Simulation summary

When the H adatom on Al/Co-terminated CoAl(110) at an initial Co adatom coverage of 17.6 nm⁻² (simulation cell of 0.91 nm² in the surface plane) is calculated with rev-vdW-DF2, the shortest interfacial H–Co bond, adsorbate H to surface Co is 1.75 Å.